{"compound": "short-circuited TiN(111)/Al0.67Sc0.33N(0001)/TiN(111) capacitor with a wurtzite film and Ti-terminated electrodes", "system": "8 cation planes thick, ordered alloy with zigzag chains of the rarer cation, rock-salt TiN strained to fit the film, abrupt single-domain model, with 2/3 N added for each outermost cation at its top interface", "method": "PBEsol on r²SCAN+rVV10 geometries", "remark": "not checked against measurements; the electrode is strained by up to 5.6%; an electrode reconstructed", "change in mean electron barrier of both interfaces on polarization reversal (Pup − P_down) [eV]": -0.55, "excess energy of the P↑ state over the P↓ state [J m-2]": -1.88}
{"compound": "tetragonal P4mm BaTiO3(001) slab between two Ru-terminated RuAl(001) contacts held at the same potential", "system": "16 cation planes thick, ending in TiO2 below and BaO above, CsCl-type RuAl strained to fit the film, abrupt single-domain model", "method": "TASK on r²SCAN+rVV10 geometries", "remark": "not checked against measurements; the electrode is strained by up to 5.9%; carriers spilled into the film in r2SCAN+rVV10, so barriers and fields reflect a pinned band edge, not the interface", "change in mean electron barrier of both interfaces on polarization reversal (Pup − P_down) [eV]": 0.35}
{"compound": "shorted metal-ferroelectric-metal structure of Pca2_1 Hf0.5Zr0.5O2(111) with Ru(0001) as top and bottom electrodes", "system": "6 cation planes thick, ordered alloy, hcp Ru strained to fit the film, abrupt single-domain model, polarization counted from cubic fluorite, with 1/4 O added for each outermost cation at its top interface", "method": "PBEsol on r²SCAN+rVV10 geometries", "remark": "not checked against measurements", "change in mean electron barrier of both interfaces on polarization reversal (Pup − P_down) [eV]": -0.06, "excess energy of the P↑ state over the P↓ state [J m-2]": -0.34}
{"compound": "shorted metal-ferroelectric-metal structure of Pca2_1 Hf0.5Zr0.5O2(001) with Mo(110) as top and bottom electrodes", "system": "8 cation planes thick, ordered alloy, bcc Mo strained to fit the film, single domain, polarization counted from cubic fluorite, with Si in place of all the outermost cations at its top interface", "method": "TASK on r²SCAN+rVV10 geometries", "remark": "not checked against measurements; an interface reacted", "change in mean electron barrier of both interfaces on polarization reversal (Pup − P_down) [eV]": -0.32}
{"compound": "short-circuited Al(001)/KNbO3(001)/Al(001) capacitor with a tetragonal P4mm film", "system": "16 cation planes thick, ending in NbO2 below and KO above, fcc Al strained to fit the film, abrupt single-domain model", "method": "RPBE on r²SCAN+rVV10 geometries", "remark": "not checked against measurements; an electrode reconstructed; sensitive to the k-mesh; carriers spilled into the film in r2SCAN+rVV10, so barriers and fields reflect a pinned band edge, not the interface", "change in mean electron barrier of both interfaces on polarization reversal (Pup − P_down) [eV]": -0.13}
{"compound": "a shorted capacitor of wurtzite Al0.67Sc0.33N (0001) between Mo(110) electrodes", "system": "8 cation planes thick, ordered alloy with zigzag chains of the rarer cation, bcc Mo strained to fit the film, abrupt single-domain model, with 2/3 N added for each outermost cation at its top interface", "method": "LDA on r²SCAN+rVV10 geometries", "remark": "not checked against measurements; an electrode reconstructed", "change in mean electron barrier of both interfaces on polarization reversal (Pup − P_down) [eV]": -0.18, "excess energy of the P↑ state over the P↓ state [J m-2]": -1.35}
{"compound": "tetragonal P4mm PbTiO3(001) slab between two Ir-terminated IrAl(001) contacts held at the same potential", "system": "16 cation planes thick, ending in TiO2 below and PbO above, CsCl-type IrAl strained to fit the film, abrupt single-domain model", "method": "r²SCAN+rVV10", "remark": "not checked against measurements; the electrode is strained by up to 8.3%; carriers spilled into the film in r2SCAN+rVV10, so barriers and fields reflect a pinned band edge, not the interface", "change in mean electron barrier of both interfaces on polarization reversal (Pup − P_down) [eV]": 0.57, "V_top for equally stable P↑ and P↓ states (first order) [V]": 0.45}
{"compound": "TiC(001)/P4mm-BaTiO3(001)/TiC(001) capacitor under short-circuit boundary conditions", "system": "16 cation planes thick, ending in TiO2 below and BaO above, rock-salt TiC strained to fit the film, abrupt single-domain model", "method": "PBEsol on r²SCAN+rVV10 geometries", "remark": "not checked against measurements; the electrode is strained by up to 8.2%; a band edge may be pinned at the Fermi level; sensitive to the k-mesh; carriers spilled into the film in r2SCAN+rVV10, so barriers and fields reflect a pinned band edge, not the interface", "change in mean electron barrier of both interfaces on polarization reversal (Pup − P_down) [eV]": 0.59}
{"compound": "MFM capacitor at V = 0 (film: Pca21 Hf0.5Zr0.5O2 (001), both electrodes: TiN (111) with Ti termination)", "system": "8 cation planes thick, ordered alloy, rock-salt TiN strained to fit the film, abrupt single-domain model, polarization counted from cubic fluorite, with 1/2 F added for each outermost cation at its top interface", "method": "TASK on r²SCAN+rVV10 geometries", "remark": "not checked against measurements; sensitive to spin", "change in mean electron barrier of both interfaces on polarization reversal (Pup − P_down) [eV]": 0.39}
{"compound": "shorted metal-ferroelectric-metal structure of Pca2_1 Hf0.5Zr0.5O2(001) with W(110) as top and bottom electrodes", "system": "8 cation planes thick, ordered alloy, bcc W strained to fit the film, abrupt single-domain model, polarization counted from cubic fluorite, with 1/2 N added for each outermost cation at its top interface", "method": "TASK on r²SCAN+rVV10 geometries", "remark": "not checked against measurements", "change in mean electron barrier of both interfaces on polarization reversal (Pup − P_down) [eV]": -0.16}
{"compound": "tetragonal-phase (P4mm) PbTiO3(001) with SrO-terminated SrRuO3(001) top and bottom contacts shorted together", "system": "17 cation planes thick, ending in TiO2, cubic perovskite SrRuO3 strained to fit the film, abrupt single-domain model, with Hf in place of all the outermost cations at its top interface", "method": "TASK on r²SCAN+rVV10 geometries", "remark": "not checked against measurements; sensitive to spin; a band edge is near the Fermi level in r2SCAN+rVV10, so carriers may spill into the film; carriers spilled into the film in r2SCAN+rVV10, so barriers and fields reflect a pinned band edge, not the interface", "change in mean electron barrier of both interfaces on polarization reversal (Pup − P_down) [eV]": 0.70}
{"compound": "short-circuited Ir(001)/BaTiO3(001)/Ir(001) capacitor with a tetragonal P4mm film", "system": "16 cation planes thick, ending in TiO2 below and BaO above, fcc Ir strained to fit the film, abrupt single-domain model", "method": "LDA on r²SCAN+rVV10 geometries", "remark": "not checked against measurements; a band edge may be pinned at the Fermi level; carriers spilled into the film in r2SCAN+rVV10, so barriers and fields reflect a pinned band edge, not the interface", "change in mean electron barrier of both interfaces on polarization reversal (Pup − P_down) [eV]": 0.65}
{"compound": "short-circuited metal-insulator-metal stack (metal: Pt(111), insulator: wurtzite Al0.67Sc0.33N(0001))", "system": "8 cation planes thick, ordered alloy with zigzag chains of the rarer cation, fcc Pt strained to fit the film, abrupt single-domain model, with 2/3 N added for each outermost cation at its top interface", "method": "RPBE on r²SCAN+rVV10 geometries", "remark": "not checked against measurements; an electrode reconstructed", "change in mean electron barrier of both interfaces on polarization reversal (Pup − P_down) [eV]": -0.21, "excess energy of the P↑ state over the P↓ state [J m-2]": -0.45}
{"compound": "a shorted capacitor of wurtzite Al0.67Sc0.33N (0001) between Al(111) electrodes", "system": "8 cation planes thick, ordered alloy with zigzag chains of the rarer cation, fcc Al strained to fit the film, abrupt single-domain model, with 1/3 H added for each outermost cation at its top interface", "method": "r²SCAN+rVV10", "remark": "not checked against measurements; an electrode reconstructed", "change in mean electron barrier of both interfaces on polarization reversal (Pup − P_down) [eV]": -0.22, "excess energy of the P↑ state over the P↓ state [J m-2]": -0.09, "V_top for equally stable P↑ and P↓ states (first order) [V]": 0.04}
{"compound": "tetragonal-phase (P4mm) BaTiO3(001) with RuO2-terminated SrRuO3(001) top and bottom contacts shorted together", "system": "17 cation planes thick, ending in BaO, cubic perovskite SrRuO3 strained to fit the film, abrupt single-domain model, with Pb in place of all the outermost cations at its top interface", "method": "TASK on r²SCAN+rVV10 geometries", "remark": "not checked against measurements; sensitive to spin; a band edge is near the Fermi level in r2SCAN+rVV10, so carriers may spill into the film", "change in mean electron barrier of both interfaces on polarization reversal (Pup − P_down) [eV]": 0.14}
{"compound": "a shorted capacitor of tetragonal (P4mm) PbTiO3 (001) between TiN(001) electrodes", "system": "16 cation planes thick, ending in TiO2 below and PbO above, rock-salt TiN strained to fit the film, abrupt single-domain model", "method": "LDA on r²SCAN+rVV10 geometries", "remark": "not checked against measurements; the electrode is strained by up to 8.1%; sensitive to the k-mesh; carriers spilled into the film in r2SCAN+rVV10, so barriers and fields reflect a pinned band edge, not the interface", "change in mean electron barrier of both interfaces on polarization reversal (Pup − P_down) [eV]": 0.09}
{"compound": "a shorted capacitor of tetragonal (P4mm) PbTiO3 (001) between Pt(001) electrodes", "system": "17 cation planes thick, ending in PbO, fcc Pt strained to fit the film, abrupt single-domain model, with La in place of all the outermost cations at its top interface", "method": "PBEsol on r²SCAN+rVV10 geometries", "remark": "not checked against measurements; carriers spilled into the film in r2SCAN+rVV10, so barriers and fields reflect a pinned band edge, not the interface; a band edge is near the Fermi level in r2SCAN+rVV10, so carriers may spill into the film", "change in mean electron barrier of both interfaces on polarization reversal (Pup − P_down) [eV]": -0.88}
{"compound": "short-circuited Pd(001)/PbTiO3(001)/Pd(001) capacitor with a tetragonal P4mm film", "system": "16 cation planes thick, ending in TiO2 below and PbO above, fcc Pd strained to fit the film, abrupt single-domain model", "method": "RPBE on r²SCAN+rVV10 geometries", "remark": "not checked against measurements; carriers spilled into the film in r2SCAN+rVV10, so barriers and fields reflect a pinned band edge, not the interface", "change in mean electron barrier of both interfaces on polarization reversal (Pup − P_down) [eV]": 0.18}